Calculations on the (001) surface of open-framework Si (Si24) [Cmcm] (6.3 Å film, hydrogen-capped) with DFT (PBEsol) yield a centre-to-centre vertical distance between the film's highest and lowest atoms other than hydrogen of 3.933 Å and a minimum pair distance r_min (H atoms omitted) of 2.332 Å.